Computed values

| compound | symmetry | case | theory | remark | result | expt. |
|---|---|---|---|---|---|---|
| K2PdCl4 | P4/mmm | - | DFT (r2SCAN) | - | bulk modulus K 15 GPa | - |
| BaAuCdGe2 | I-4m2 | - | DFT (r2SCAN) | - | cell volume per atom 23.7 Å³/atom | - |
| Ti6PtAs2 | P-62m | - | hybrid DFT (HSE06) | - | cell volume per atom 16.1 Å³/atom | - |
| LaAlO3 | Imma | - | DFT-PBEsol | - | calculated lowest direct bandgap 3.776 eV | LaAlO3 (perovskite, R-3c): band gap 5.6 eV |
| Tl2PdO2 | Cmc2_1 | - | r2SCAN+D3(BJ)-ATM | - | calculated band-gap energy 0.29 eV | - |
| Sc2Rh3Ge | R-3m | - | DFT (r2SCAN) | - | density of states within about 0.2 eV of the Fermi energy 0.601 states/eV per atom; Drude plasma energy ħω_p averaged over directions 4.321 eV; in-plane Drude plasma frequency 3.149 eV; c-axis unscreened plasma energy 6.015 eV; orientation-averaged ρλ product 11.69 10⁻¹⁶ Ω m²; in-plane ρ_0 × λ (⊥ c) 20.14 10⁻¹⁶ Ω m² | - |
| Al5As4Sb | I-4m2 | - | HSEsol | - | calculated band-gap energy 1.68 eV | - |
| SrPdPt2O6 | Cmmm | +1.5% biaxial strain in the (100) plane | hybrid DFT (HSE06) | without LO-TO splitting | highest-frequency Γ mode without LO–TO splitting 718 cm^-1 | - |
| NaAgF6 | R-3 | - | DFT (LDA) | doubtful: it includes the strain energy of another functional's geometry | formation energy per atom -1.47 eV per atom | - |
| Pd4AuIn | P-1 | - | DFT-PBEsol | - | cell volume per atom 15.7 Å³/atom | - |
| BaRh2Si | R-3m | - | hybrid DFT (HSE06) | - | density of states within about 0.2 eV of the Fermi energy 0.291 states/eV per atom; average Fermi velocity 5.752 10⁵ m/s | - |
| Sr2CaPbS4 | P2/m | - | DFT-PBEsol | - | cell volume per atom 25.4 Å³/atom | - |
| Cd2Zn4S3Se3 | P3m1 | +0.5% biaxial strain in the (10-10) plane | DFT (r2SCAN) | - | cell volume per atom 23.1 Å³/atom | - |
| CaZn4Si3 | P4/mmm | - | DFT-PBEsol | - | bulk modulus K 80 GPa | - |
| Ti2Ta2Ru | I4/mmm | - | DFT-PBEsol | - | cell volume per atom 15.9 Å³/atom | - |
| CsK2BiF6 | R3 | - | r2SCAN+rVV10 | doubtful | harmonic mean of the directional hole effective masses 8.742 m_e | - |